Simulation summary

DFT (PBEsol) run on Ti₇V in P-6m2, (0001) plane strained biaxially by +2%, remaining dimensions unchanged finished: mean NN distance = 2.809 Å, minimum distance from V to its nearest neighbors = 2.718 Å, longest V bond length in the first coordination shell = 2.932 Å
DFT (PBEsol) run on CdFeTe₂ in P-4m2, biaxially strained by +1% in the (001) plane finished: maximum spin magnetic moment on a single atom = 3.131 μB